Computed values

crystal, symmetry, system, theory, remark, result
"SiCl4* → SiCl3* + Cl* on CoSi2(111), Si-terminated, 3.4 acac nm⁻² precoverage", -, "1.49 nm² cell, acac: acetylacetonate", optB88-vdW//rev-vdW-DF2, "the same calculation in rev-vdW-DF2 missed its lab check on clean surfaces' barriers; the surface itself rearranges; the layer rearranges into a lower form than its reference; the layer has a lower arrangement that the search missed; the barrier may be too high, as the path starts above the reactants' lowest state; counts from the reactant's rearranged layer; the top may be too high, as its layer is in a higher form than the reactant's; the barrier may be too low, as DFT didn't follow the whole path", activation barrier from the adsorbed reactant 0.60 eV
Si2N2O, -, "silicon recoil atom, in sinoite (c < b < a), an atom bonded to 3 N and 1 O in a 200-atom cell at 0 K, recoiling about 3° off a bond toward the bonded neighbour, 3° off-bond, 97° from the c axis, 0.1 Å from the O atom 1.6 Å ahead, one 32.6 eV recoil event", HSE06 on r²SCAN geometries, not checked against measurements, energy stored in the relaxed damage 7.29 eV
"substitutional silicon defect (Si_C) near the SiO2-on-SiC interface (4H polytype, (1-100) plane)", -, "layer: amorphous SiO2, distance from interface 2: 0.2 Å, bonded atoms: 1 O + 3 Si", r²SCAN, one site in one model; one charge is only metastable; the same calculation in HSE06 missed its lab check, transition level above valence band of 4H-SiC (0/-1) 3.01 eV; transition level above valence band of 4H-SiC (-1/-2) 3.43 eV
amorphous WO3, -, "reaction W-O + HCl → W-Cl + H-O of one molecule with one W-O bond, at one 1.7 Å bond picked for a low transition state, with the attacked W bonded to 5 O, and the leaving O to 1 W", r²SCAN on r²SCAN+rVV10 geometries, "not checked against measurements; a learned potential made the glass; its cells are open ones, with large voids; the search is unsure in glasses with a metal", energy of the molecule beside the bond before it reacts (relative to the free gas and the empty glass) -0.22 eV
As vacancy near the interface of pseudomorphic In0.5Al0.5As on In0.5Ga0.5As(001), -, "5.1 Å into the In0.5Al0.5As from interface 1, at a site bonded to 2 Al + 2 In, Fermi level at the VBM of In0.5Ga0.5As, against grey As", HISS, one site in one model; includes a wider rearrangement of the stack; not checked against measurements, formation energy (charge -2) 6.37 eV
polar orthorhombic (Pca21) Hf0.5Zr0.5O2 with Eu on 6.25% of the cation sites and compensating vacancies on 1.56% of the O sites, -, "stress-free, one quasi-random Hf15Zr15Eu2O63 cell, lowest unconstrained path found for polarization reversal in 32 formula units", r²SCAN+rVV10, 4f levels left out, volume per cation site (at the transition state) 34.00 Å³; calculated band gap (at the transition state) 4.2 eV
amorphous 1:2:1 indium-gallium-zinc oxide, -, "In atom (with a share of the trapped electrons; neighbours O at 2.14, 2.25, 2.35, 2.54 and 2.54 Å; nearest metal Ga at 2.70 Å; 3.58 Å from the defect) at interstitial H (charge -1; as a hydroxyl; nearest metals Zn at 2.5 Å, Zn at 2.5 Å, Ga at 2.6 Å, Ga at 2.6 Å and Ga at 2.9 Å)", LAK on r²SCAN geometries, "such values missed their lab check, which had only other elements; a learned potential made the glass; metals trap two of the electrons, and in HSE06 such forms are almost never as stable as charge +1; includes a lasting rearrangement of the glass", quadrupole coupling C_Q of ¹¹⁵In -467 MHz; field-gradient asymmetry η 0.15
clean Si(111)-2×2 with adatoms, -, "reaction GeCl4(g) → GeCl3* + Cl* (dissociative adsorption; GeCl3 goes to the Si rest atom and Cl to the Si adatom) at an adatom and the nearest rest atom (bare Si and bare Si), 1.54 nm² cell", r²SCAN+rVV10, "its k-points omit Γ, so the gap may be too wide", "highest occupied level of the slab (before the step, relative to vacuum) -5.13 eV; lowest unoccupied level of the slab (before the step, relative to vacuum) -4.33 eV; highest occupied level of the slab (after the step, with any gaseous product gone, relative to vacuum) -5.54 eV; lowest unoccupied level of the slab (after the step, with any gaseous product gone, relative to vacuum) -4.83 eV"
bare AlN(10-10), -, "N atom (in C2H6N; bonded to 2 C, and to Al of the surface) of reacted W(NtBu)2(NMe2)2 (split into C10H24N3W (on Al and N) and C2H6N (on Al)), coverage 0.59 per nm²", r²SCAN ΔSCF on r²SCAN+rVV10 geometries, not checked against measurements; other products may be lower, core-level N 1s binding-energy shift (relative to N bonded to 2 C and W in gaseous W(NtBu)2(NMe2)2) -0.88 eV; initial-state part of the N 1s shift (relative to N bonded to 2 C and W in gaseous W(NtBu)2(NMe2)2) -0.29 eV; final-state (screening) part of the N 1s shift (relative to N bonded to 2 C and W in gaseous W(NtBu)2(NMe2)2) -0.59 eV
amorphous HfO2 with 6.7 F atoms/nm², -, "surface Hf atom (bonded to 3 O and 3 F, and to O of the adsorbate; 2.7 Å below the adsorbate-free surface's top heavy atom) beside intact adsorbed Mo(CO)6, adsorbed at a surface density of 0.84 × 10¹⁴ per cm²", PBEsol ΔSCF on r²SCAN+rVV10 geometries, "its lab check passed, but had no case like this; one small patch, and a learned potential made the glass; the surface is metastable, as it has a lower form; less sure for a transition metal in a compound", core-level Hf 4f7/2 binding-energy shift (relative to the substrate's own line) 0.76 eV
SrTiO3–CaTiO3 perovskite superlattice with (110) orientation, -, "3 and 1 cation planes in turn, stress-free, space group Pnc2", DD-PBE0 on r²SCAN+rVV10 geometries, not checked against measurements, calculated band gap 3.6 eV
aqueous [Ta(C6H10NO4)(OH)2(H2O)] complex, -, "distorted pentagonal bipyramidal, singlet, ligand bound by 2 alcohol O, 1 amine N and 1 carboxyl O; ligand, in any protonation state: bicinate", B3LYP-D4/C-PCM with no outer waters, -, bond length from Ta to the ligand's alcohol O 1.961 Å; bond length from Ta to the ligand's carboxyl O 2.172 Å; bond length from Ta to the ligand's amine N 2.414 Å; shortest bond length from Ta to hydroxide 1.965 Å; longest bond length from Ta to hydroxide 1.982 Å; bond length from Ta to water 2.290 Å
"atomic N adsorbed on hydroxylated α-Al2O3(0001), with 5.1 terminal OH and 5.1 bridging OH per nm²", -, coverage 0.73 per nm², r²SCAN+rVV10, "at best metastable, as a reacted form is lower in r2SCAN+rVV10", deformation energy of the surface 0.02 eV; interaction energy of the deformed adsorbate and surface -0.15 eV; nonlocal dispersion term of the adsorption energy -0.08 eV; zero-point energy change on adsorption 0.02 eV; highest harmonic wavenumber of the adsorbate 100 cm-1
vitreous InGaZnO4, -, "reaction Zn-O + H2 → Zn-H + H-O of one molecule with one Zn-O bond, one representative 1.99 Å bond forming angles of 107°, 108° and 126° at O, with 4 O ligands on the attacked Zn and 3 Zn and 1 In on the leaving O", transition-state theory on r²SCAN+rVV10, not checked against measurements; a learned potential made the glass; other bonds change too; the search is unsure in glasses with a metal; reducing the cations instead may be far more favourable; no tunnelling or back reaction, "log10 of the rate constant in s⁻¹ (once the molecule is beside the bond, 400 °C) 7.7; log10 of the rate per bond in s⁻¹ (in equilibrium with the gas at 1 bar, 400 °C) -5.0; log10 of the rate constant in s⁻¹ (once the molecule is beside the bond, 900 °C) 9.9; log10 of the rate per bond in s⁻¹ (in equilibrium with the gas at 1 bar, 900 °C) 0.0"
"shorted PbZr0.5Ti0.5O3-based FeCAP (P4mm phase, (001) orientation) with Rh(001) electrodes", -, "16 cation planes thick, ending in (Zr,Ti)O2 below and PbO above, ordered alloy, fcc Rh strained to fit the film, single domain, at the bottom electrode", RPBE on r²SCAN+rVV10 geometries, the same calculation in r2SCAN+rVV10 missed its lab check; the electrode is strained by up to 6.0%; an interface reacted; includes any change in the interface's bonding, change in the electron barrier on polarization switching (pointing away from the electrode minus toward it) 0.68 eV
O-vacancy–F complex near the interface of SiO2 on Si0.5Ge0.5(001) at its own relaxed lattice constant, -, at a depth of 0.0 Å in amorphous SiO2 from interface 1, r²SCAN, one site in one model; its depth differs with its charge; not checked against measurements, "passivation reaction energy (negative if exothermic) exchanging atoms with F2 molecules (Fermi level at mid-gap of Si0.5Ge0.5) -3.07 eV; passivation reaction energy (negative if exothermic) from HF, releasing 1/2 H2 (Fermi level at mid-gap of Si0.5Ge0.5) -0.25 eV"
"aqueous conversion of [Mn(C2H5O7P2)(H2O)4]⁻ (octahedral, sextet, ligand bound by 2 phosphoryl O, protonated at alcohol O and phosphoryl O) to [Mn(C2H5O7P2)(H2O)3]⁻ (octahedral, sextet, ligand bound by 3 phosphoryl O, protonated at alcohol O and phosphoryl O)", -, "balanced by liquid water; ligand, in any protonation state: 1-hydroxyethane-1,1-diphosphonate", ωB97M-V/SMD//B3LYP-D4 with 12 explicit outer waters and a learned potential's vibrations, not checked against measurements; unsure by about 10 kJ/mol, standard Gibbs energy change at 25 °C 18.0 kJ/mol
trigonal Nb2N, P-31m, "Ga in solid solution, chemical-potential range limited by precipitation of the pure elements or by vacancies forming spontaneously, without other compounds as competing phases", r²SCAN, this method missed its lab check, "equilibrium activation energy of diffusion by Nb vacancies, from its most stable site (Nb-rich) 5.66 eV; equilibrium activation energy of diffusion by Nb vacancies, from its most stable site (N-rich) 4.08 eV"
"F adsorbed on clean Ir(100), coverage 0.9 nm⁻²", -, "reaction 1/2 F2(g) → F(surface), surface area of 1.18 nm² per cell", r²SCAN+rVV10, this method missed its lab check, mean reaction energy (from zero up to this coverage) -2.97 eV
Al(N(CH3)2)Cp adsorbed on Al/Cu-terminated θ-CuAl2(101), -, -, RPBE//rev-vdW-DF2, the same calculation in rev-vdW-DF2 missed its lab check, "formation energy (against Al(s), CH4(g), NH3(g) and H2(g)) 8.17 eV"
cubic PtAl2, Fm-3m, point defect Zn_{Al}, optB86b-vdW on r²SCAN geometries, not checked against measurements, solution energy (against bulk Zn and bulk Al) 0.81 eV
gas-phase insertion reaction of GeH2 with InCl3 giving In(GeH2Cl)Cl2, -, -, r²SCAN-D4//ωB97X-D3(BJ), -, reaction enthalpy at 298 K -201.6 kJ/mol
reaction ZrCpCl3* → Zr(cyclo[CCHCHCHCH])Cl3* + H* on Al-terminated D023-ZrAl3(110), -, -, harmonic transition-state theory on r²SCAN+rVV10//rev-vdW-DF2, the same calculation in rev-vdW-DF2 missed its lab check on barriers; further bonds break past the saddle, "log10 of the forward rate constant in s⁻¹ (200 °C) 4.4; log10 of the forward rate constant in s⁻¹ (300 °C) 5.8; log10 of the forward rate constant in s⁻¹ (400 °C) 6.8; log10 of the backward rate constant in s⁻¹ (300 °C, per site at unit coverages) 2.7; log10 of the reaction probability per collision from the gas (300 °C) 0.0"
LaCl3(10-10), -, "reaction La(acnac)2* + Cl* → La vacancy + LaCl(acnac)2(g) (acnac = 4-iminopent-2-en-2-olate) at a top La atom (originally bonded to 8 Cl), 1.96 nm² cell", r²SCAN+rVV10, not checked against measurements, desorption energy of the etch product 4.80 eV